## Mg2LaAs2 (P-3m1)
PBEsol results
incompressibility: 66 GPa

## Na2AgCl3 (Immm), -2% biaxial strain in the (001) plane
HSE06 results
lowest zone-centre optic mode frequency (negative when imaginary): 53.62 cm-1